First-principles data

Formula  Symmetry  Case  Functional  Remark  Result
the transition state of the gas-phase ligand exchange Ni(acac)2 + Al(CH3)2Cl → Ni(acac)Cl + Al(acac)(CH3)2  -  triplet path, step 2 of 2; acac: acetylacetonate  ωB97X-D3(BJ)  -  r_Al–O (bond formed during the reaction) 1.89 Å; Al–O Mayer BO (bond made in the reaction) 0.52
CO* on Al/Ni-terminated NiAl(110) precovered with 4.3 Al(CH3)/nm²  -  0.94 nm² cell  r2SCAN+rVV10//rev-vdW-DF2  the same calculation in rev-vdW-DF2 missed its lab check on clean surfaces  adsorption energy ΔE_ads (exothermic negative) -1.50 eV; adsorption energy penalty vs. the clean surface (positive = weaker binding) -0.04 eV
amorphous SiOₓ with x = 1.5 (modelled as Si44O66)  -  reaction Si-O + H2 → Si-H + H-O of one molecule with one Si-O bond, at the bond with the lowest transition state found  rev-vdW-DF2 on r2SCAN+rVV10 geometries  barely checked against measurements; the glass is a bond-switching model; probably about 0.2 eV too low, to judge by coupled cluster on molecules  barrier height from the molecule's lowest-energy configuration adjacent to the bond 1.92 eV
Ga7AlAs8  F-43m  Sn on As's site, an ordered alloy, on the 16e site with 4 Ga neighbours at a mean 2.46 Å  DD-RSH-CAM  -  nearest-neighbor Sn-Ga distance (charge state 0) 2.56 Å; Sn dopant offset from the lattice site at q = 0 0.04 Å; nearest-neighbor Sn-Ga distance (charge state -1) 2.54 Å; Sn dopant offset from the lattice site at q = -1 0.02 Å
α-quartz SiO2(0001) with 9.7 geminal silanols per nm²  -  band of the bend of OH bonded to Si (the higher in wavenumber of 2 such; 3 modes per cell) at the reacting site after the step O-H* + HfCl4 → O-HfCl3* + HCl, 1.4 nm² cell  r2SCAN+rVV10  not checked against measurements; the product may have lower forms  integrated IR absorption intensity per cell, polarised along the surface normal 18 km/mol
4H-SiC  P63mc  Hg on Si's site, 4H polytype, charge -2, on the Si site with 4 C at 1.89 to 1.90 Å, atom: C with 3 Si at 1.80 to 1.81 Å and 1 Hg at 2.18 Å, 2.2 Å from the defect  r2SCAN ΔSCF  such values missed their lab check  C 1s core-level shift relative to the same site in the perfect crystal -1.74 eV; C 1s BE shift referenced to the mean over C sites in the pristine host -1.72 eV; initial-state component of the carbon 1s XPS chemical shift, referenced to the same crystallographic site in the defect-free host -1.55 eV; final-state term of the C 1s CLS (referenced to the equivalent site in the defect-free bulk) -0.19 eV
an As vacancy near the interface of Al2O3 on As-terminated In0.5Ga0.5As(001)  -  6.8 Å into the In0.5Ga0.5As from interface 1, the upper As-terminated (001) face of In0.5Ga0.5As against Al2O3, at a site bonded to 2 Ga + 2 In  TASK  one site in one model; one charge is only metastable; the defect moves or rebonds away from this site; not converged with the cell's size; the same calculation in HSE06 missed its lab check  Et − Ev (-1/-3), In0.5Ga0.5As 0.84 eV
the gas-phase protolysis SiBr3NH2 + NH3 → SiBr2(NH2)2 + HBr  -  -  transition-state theory with Eckart tunneling on r2SCAN-D4//ωB97X-D3(BJ)  the same calculation in ωB97M-V missed its lab check on rates  log₁₀[k∞(100 °C)/(cm³ molec⁻¹ s⁻¹)] -16.3; log₁₀[k∞(200 °C)/(cm³ molec⁻¹ s⁻¹)] -15.9; log₁₀[k∞(300 °C)/(cm³ molec⁻¹ s⁻¹)] -15.6; log₁₀[k∞(400 °C)/(cm³ molec⁻¹ s⁻¹)] -15.4
F_O defect in a-In-Ga-O (In/Ga = 2/1)  -  at an O site originally bonded to Ga at 1.87 Å, Ga at 1.89 Å, In at 2.41 Å, In at 2.47 Å, Fermi level at the conduction band minimum, against ½F2 and ½O2  r2SCAN  a learned potential made the glass; not checked against measurements; one site in one model; includes a lasting rearrangement of the glass  E^f (q = +1) -0.57 eV
elemental silicon-I  -  Zn_Si–S_Si complex, charge +1, spin 1/2, about Cs symmetry, nucleus: Si with 3 Si at 2.32 to 2.36 Å and 1 Zn at 2.41 Å, with the most spin, mean of 2 alike  HSE06  probably depends on the cell's size  N↑ − N↓ in the atom's Voronoi cell 0.156 electrons; s-projected spin magnetization within the atom's PAW sphere 0.007 electrons; Np↑ − Np↓ in the atom's PAW sphere 0.066 electrons; atomic d spin population ρd (PAW sphere) 0.002 electrons
rocksalt-structured ZnO with 4.17% of its cation sites taken by Li and 4.17% by Al  -  stress-free, one quasi-random Zn44Li2Al2O48 cell  r2SCAN+rVV10  not checked against measurements  cell parameter a 4.238 Å
bare monoclinic-phase HfO2 (-111) substrate  -  surface Hf atom (bonded to 6 O, and to I of the adsorbate; 1.4 Å below the adsorbate-free surface's top heavy atom; one of 4 alike) beside reacted TiI4 (split into I3Ti (on Hf and O) and I (on Hf)), coverage 0.76 per nm²  r2SCAN on r2SCAN+rVV10 geometries  other products may be lower  ground-state q_Bader(Hf) 2.60 e; final-state Bader charge of Hf, including the core-hole charge 2.69 e; peak-to-peak variation of the initial-state hafnium 4f7/2 shift among like atoms 0.43 eV
wurtzite gallium mononitride  -  Mg_Ga–Li_Ga complex, net spin 1 μB at charge 0 and 2 μB at charge -1, in a metastable form at charge 0  HISS  may be a broken-symmetry spin state; the carrier's state changes on the way, so the curve is extrapolated; from an extrapolated curve; such barriers missed their lab check, and real ones can be far lower  classical e⁻ capture barrier (CCD curve crossing, q_initial = 0) 1.51 eV
non-crystalline In–Ga–Zn oxide with [In]:[Ga]:[Zn] = 2:1:2  -  O atom (neighbours Zn at 1.95 Å (which has 4 O), Zn at 2.00 Å (4 O), Zn at 2.03 Å (5 O), In at 2.10 Å (5 O)), defect-free, quenched sample 5, 1 eV broadening, energy scale calibrated to ZnO's measured peak  r2SCAN with half a core hole  such values missed their lab check; a learned potential made the glass  O K-edge absorption threshold (taken at a cross-section of 0.25 Mb) 531.91 eV; E_centroid (O K-edge XAS, 528–548 eV) 538.93 eV; position of the 1st of 2 absorption peaks at the O K edge 536.1 eV; E_peak (O K-edge XAS, 2nd of 2 peaks) 541.5 eV
amorphous Si2N2O with 1.7 NH2, 3.4 OH and 3.4 NH per nm²  -  etch step (*N)(*O)2Si(NH2) + HF(g) → (*N)(*O)2SiF + NH3(g) (HF replacing NH2, with a neighbouring group of the surface as the proton's relay), at the Si that starts bonded to O at 1.63, O at 1.64, N at 1.71 and N at 1.72 Å, whose 1.71 Å bond breaks, 1.18 nm² cell  HSE06-D3(BJ)//r2SCAN+rVV10  one patch of a glass that a learned potential made; one site of one small amorphous model; the surface is metastable, as it has a lower form  calculated E_gap (thin slab, incl. surface states, before reaction) 5.19 eV; pre-reaction highest occupied energy level of the slab with respect to vacuum -6.25 eV; energy of the lowest unoccupied state of the initial slab, referenced to vacuum -1.06 eV
hafnium(IV) silicate  I4_1/amd  Sn_Hf, charge +1, spin 1/2, about C1 symmetry, nucleus: Hf with 8 O at 2.05 to 2.28 Å, 2.12 Å from the atom with the most spin  PBEsol on HSE06 geometries  -  N↑ − N↓ in the atom's Voronoi cell -0.008 electrons
Mo_i in amorphous Ta3N5  -  charge +6, mean over cells  PBEsol on r2SCAN geometries  not checked against measurements; a learned potential made the glass; a lower path may be missing  effective migration barrier over 10 Å, measured from the lowest site 4.93 eV
non-crystalline In–Ga–Zn oxide with [In]:[Ga]:[Zn] = 4:1:1  -  O atom (bonded to 3 In and 1 Zn; 2.76 Å from the defect) at an O vacancy holding two H (charge +2; as one H on metal and a hydroxyl; the missing O was bonded to 3 In; nearest metals In at 2.1 Å, In at 2.1 Å, In at 2.2 Å, In at 3.0 Å and In at 3.5 Å)  r2SCAN  not checked against measurements; a learned potential made the glass; the structure isn't a minimum in HSE06; without the cell's charged background, about 0.2 eV higher per unit of positive charge; with the core hole its sign may differ  ΔEB(O 1s, initial state) with respect to the pristine-film O average 1.14 eV; initial-state O 1s core-level binding energy shift relative to the same atom in the defect-free structure 0.53 eV
wurtzite aluminium nitride  -  Mn_Al, charge +1, spin 3/2, about Cs symmetry, nucleus: Al with 4 N at 1.87 to 1.94 Å, 3.13 Å from the atom with the most spin  HSE06  the isotropic part lacks core polarization  aluminum-27 A-tensor principal value closest to zero 3.85 MHz; principal ²⁷Al hyperfine coupling of second-largest magnitude 3.96 MHz; aluminum-27 A-tensor principal value with the largest magnitude 6.38 MHz
amorphous HfO2 on monolayer WSe2  -  W atom (bonded to 5 Se at 2.47 to 2.54 Å; 3.0 Å from the defect's centre; 2.9 Å into the monolayer WSe2 from the other interface) at a Se vacancy with added 2 F (charge -2; 1.2 Å into the monolayer WSe2 from the interface) in a stack  HSE06 ΔSCF on HSE06+D3(BJ) geometries  atoms' shifts narrowly missed their lab check; one small model of the interface  W 4f BE shift vs. the same atom without the defect -1.36 eV
gas-phase Ta(CH3O)5 + Zn(C2H5)2 ligand-exchange product complex before dissociation into Ta(C2H5)(CH3O)4 and Zn(C2H5)(CH3O)  -  singlet  r2SCAN-D4//ωB97X-D3(BJ)  not checked against measurements  H_rel (298 K, separated reactants as zero) -68.2 kJ mol⁻¹
(2×1)-reconstructed Si0.5Ge0.5(100) surface with every dimer atom capped by a single Cl  -  one impact of a neutral 50 eV Ar atom, incident at 55° from the normal, on a line that passes 1.64 Å from Cl 2.0 Å above the top and 1.44 Å from Cl 1.9 Å above the top, slab at 0 K  r2SCAN molecular dynamics  one trajectory, not a mean  maximum Cl recoil energy in the slab 12.36 eV
amorphous In-Ga-O with In:Ga = 1:5  -  O atom (bonded to 3 Ga; 2.50 Å from the defect) at an O vacancy (charge 0; the missing O was bonded to 4 Ga; nearest metals Ga at 1.9 Å, Ga at 1.9 Å, Ga at 2.4 Å, Ga at 2.8 Å and Ga at 3.1 Å)  HSE06 on r2SCAN geometries  such values missed their lab check; a learned potential made the glass; includes a lasting rearrangement of the glass  ¹⁷O QCC (C_Q) 5.45 MHz
O vacancy near the interface between amorphous Al2O3 and bixbyite In2O3(001), Al2O3 on top  -  0.1 Å into the bixbyite In2O3 from interface 2, at a site bonded to 1 Al + 2 In  HISS  one site in one model; one charge is only metastable; the same calculation in HSE06 missed its lab check  E(+2/+1) − EV in bixbyite In2O3 3.65 eV
zinc monosulfide  F-43m  substitutional Li on the Zn site at the S-core 30° Shockley partial, Burgers vector 1/6⟨112⟩, line along ⟨110⟩, glide plane (111), core structure: glide set, unreconstructed, one defect per 15.2 Å of line  dielectric-dependent r2SCAN hybrid on r2SCAN geometries  the same calculation in r2SCAN missed its lab check in Si; only the best place tried, as it's hardly bound or is repelled; the clean core has a lower form, which was corrected for; includes the potential of a charged line, which depends on the cell  segregation energy from the bulk (charge state -1) to the dislocation core (charge state +1), Fermi level at mid-gap, sign chosen so that positive means attraction -0.10 eV
the gas-phase insertion Ga(CH3)3 + SiHCl → Ga(SiHClCH3)(CH3)2  -  -  ωB97X-D3(BJ)  -  S(products) − S(reactants) at 298 K and 1 bar -153.9 J/(mol K); ZPE contribution to the enthalpy of reaction 12.9 kJ mol⁻¹
epitaxial Al0.25Ga0.75N constrained to the in-plane lattice of its GaN(0001) substrate  -  Ga atom (bonded to 3 N at 1.95 to 2.00 Å; 1.9 Å from the defect's centre; 0.9 Å into the GaN from the interface at the Ga face (0001) of GaN) at an N vacancy (charge 0; spin moment 1 μB; 1.6 Å into the GaN from the interface at the Ga face (0001) of GaN) in a stack  PBEsol ΔSCF on HSE06 geometries  atoms' shifts narrowly missed their lab check; one small model of the interface; the alloy is an ordered stand-in; the mean of any spin-split line  Ga 2p BE shift vs. the same atom without the defect -0.22 eV
alpha-aluminum(III) oxide  -  Au_Al, net spin 2 μB at charge 0 and 1 μB at charge -1  r2SCAN  such values missed their lab check  Franck–Condon energy EFC in final charge state 0, from the ground-state geometry of initial charge state -1 1.27 eV; mean number of phonons emitted (Huang–Rhys factor) on relaxing in charge state 0 from the charge -1 geometry 32; effective phonon energy at charge 0, 0/-1 configuration coordinate 31 meV; Franck–Condon energy EFC in final charge state -1, from the ground-state geometry of initial charge state 0 1.36 eV; mean number of phonons emitted (Huang–Rhys factor) on relaxing in charge state -1 from the charge 0 geometry 36; effective phonon energy at charge -1, 0/-1 configuration coordinate 30 meV
Al(001)/P4mm-BaTiO3(001)/Al(001) junction in short circuit  -  17 cation planes thick, ending in BaO, fcc Al strained to fit the film, started as one domain, polarity named as it started, at the interface that the polarization points away from  r2SCAN+rVV10  not checked against measurements; the film split into two opposed domains, so its polarization and field are only means; an electrode reconstructed  interlayer spacing between the last cation layer of the film and the first electrode layer 2.81 Å; rumpling of the electrode's first atomic plane 1.01 Å; QTAIM charge per unit area on the closer half of the electrode 3.34 e/nm²; mean O Bader charge (outermost O sites of the film) -1.58 e; signed distance from the film's outermost cation plane to its outermost oxygen atom (outward positive) 0.52 Å
Si diffusion along the Σ5 (210)[001] symmetric tilt grain boundary in fcc Rh  -  -  RPBE  the same calculation in r2SCAN missed its lab check  energy of substitutional Si above the most favourable Si configuration there 0.01 eV; substitutional silicon–rhodium vacancy pair energy relative to the most stable silicon state there 1.02 eV; ΔE of the Si interstitial or interstitialcy vs. the most stable Si configuration there 0.00 eV
aqueous H2O2/F⁻ oxidation of the Si-C bond of the cluster SiF3-CH2SiH3, modelling SiC or SiCO  -  3 further explicit waters, etchant at 1 mol/L, its parts already together, multistep oxidation  PBE0-D3(BJ)/SMD//B3LYP-D4  this method missed its lab check; the change with temperature is unreliable  base-10 logarithm of the per-bond Eyring rate in s⁻¹ at 80 °C and a pre-associated etchant concentration of 1 mol L⁻¹ -3.5
substitutional Cl (for Al) at the NiAl/wurtzite-AlN (110)/(000-1) coincidence interface, AlN N-terminated  -  one solute atom per 0.93 nm², matched at 8:11 surface cells, rotated by 12.4°, AlN strained by 3.7% and -2.7%  PBEsol  the same calculation in r2SCAN missed its lab check; an idealized interface, with no sites tried inside the AlN; the conductor would break within itself first  Rice-Wang change in work of separation per solute atom, solute on the NiAl fracture surface (negative if embrittling) -2.29 eV